DFT results

With LAK on r2SCAN geometries, we obtain for a Zn atom (bonded to 4 O; 3.07 Å from the defect) at an O vacancy holding one H (charge +1; as H on metal; the missing O was bonded to 1 Ga and 3 Zn; nearest metals Ga at 1.9 Å, Zn at 2.1 Å, Zn at 2.7 Å, Ga at 2.8 Å and Zn at 3.1 Å) in amorphous Ga-Zn mixed oxide with a molar Ga-to-Zn ratio of 1:1 (remark: such values missed their lab check; a learned potential made the glass) a ⁶⁷Zn NQCC (C_Q) of 23.5 MHz. Calculations on a Zn atom (bonded to 4 O; 2.54 Å from the defect) at interstitial H (charge -1; as a hydroxyl; nearest metals Zn at 2.4 Å, Zn at 2.5 Å, Ga at 2.6 Å, Zn at 2.7 Å and Ga at 3.2 Å) in amorphous Ga-Zn mixed oxide with a molar Ga-to-Zn ratio of 1:2 with r²SCAN (remark: such values missed their lab check; a learned potential made the glass; the structure isn't a minimum in HSE06; metals trap two of the electrons, and in HSE06 such forms are almost never as stable as charge +1; includes a lasting rearrangement of the glass) yield a ⁶⁷Zn NQCC (C_Q) of -33.9 MHz and an asymmetry ηQ of the quadrupole coupling tensor of 0.42. With LAK on r2SCAN geometries, we obtain for a Zn atom (bonded to 5 O; 3.99 Å from the defect) at an O vacancy holding one H (charge +1; as H on metal; the missing O was bonded to 1 Ga and 2 Zn; nearest metals Zn at 1.7 Å, Zn at 1.9 Å, Ga at 2.4 Å, Zn at 2.8 Å and Zn at 2.8 Å) in amorphous Ga-Zn mixed oxide with a molar Ga-to-Zn ratio of 1:5 (remark: such values missed their lab check; a learned potential made the glass) a ⁶⁷Zn NQCC (C_Q) of -23.1 MHz. With r²SCAN, we obtain for a Zn atom (bonded to 4 O; 3.82 Å from the defect) at an O vacancy (charge 0; the missing O was bonded to 2 In and 1 Zn; nearest metals Zn at 1.3 Å, In at 2.1 Å, In at 2.2 Å, Ga at 2.9 Å and Ga at 3.0 Å) in amorphous 2:1:3 indium-gallium-zinc oxide (remark: such values missed their lab check; a learned potential made the glass) a ⁶⁷Zn NQCC (C_Q) of 20.9 MHz and an asymmetry ηQ of the quadrupole coupling tensor of 0.42. With HSE06 on r2SCAN geometries, we obtain for a Zn atom (bonded to 4 O; 2.77 Å from the defect) at interstitial H (charge -1; as a hydroxyl; nearest metals Zn at 2.5 Å, Zn at 2.6 Å, Zn at 2.7 Å, Zn at 2.8 Å and Zn at 2.9 Å) in amorphous In-Zn mixed oxide with a molar In-to-Zn ratio of 1:2 (remark: such values missed their lab check; a learned potential made the glass; it may ionize in a larger cell; metals trap two of the electrons, and in HSE06 such forms are almost never as stable as charge +1; includes a lasting rearrangement of the glass) a ⁶⁷Zn NQCC (C_Q) of 15.0 MHz. With LAK on r2SCAN geometries, we obtain for a Zn atom (bonded to 4 O; 3.98 Å from the defect) at an O vacancy (charge +2; the missing O was bonded to 4 Zn; nearest metals Zn at 2.0 Å, Zn at 2.1 Å, Zn at 2.3 Å, Zn at 2.5 Å and Zn at 3.3 Å) in amorphous In-Zn mixed oxide with a molar In-to-Zn ratio of 1:5 (remark: such values missed their lab check; a learned potential made the glass; includes a lasting rearrangement of the glass) a ⁶⁷Zn NQCC (C_Q) of 7.5 MHz. With HSE06 on r2SCAN geometries, we obtain for a Zn atom (bonded to 4 O; 2.84 Å from the defect) at an O vacancy with one H 2.5 Å away (charge -1; as H on metal; the missing O was bonded to 1 In and 3 Zn; the metals nearest to the vacant site are Zn at 1.5 Å, Zn at 1.7 Å, In at 2.1 Å, Zn at 2.1 Å and Zn at 3.1 Å) in amorphous In-Zn mixed oxide with a molar In-to-Zn ratio of 1:3 (remark: such values missed their lab check; a learned potential made the glass; it may ionize in a larger cell; metals trap two of the electrons, and in HSE06 such forms are almost never as stable as charge +1; the sign means little, as η is near 1) a ⁶⁷Zn NQCC (C_Q) of 18.5 MHz.